Calculated properties

Task: estimate the GGA-PBE result for CaSnN2 (R-3m).
Answer: total magnetic moment per atom 0.00 μ_B/atom

Task: estimate the vdW-DF-cx result for MgCl2 (Pa-3).
Answer: total magnetic moment per atom 0.00 μ_B/atom

Q: What does r²SCAN give for MnAs2 (C2/m) (remark: the magnetic order is undecided)?
A: The total magnetic moment per atom is 0.00 μ_B/atom.

Task: estimate the HSEsol result for LiIn3P2Te2 (P-4m2).
Answer: total magnetic moment per atom 0.00 μ_B/atom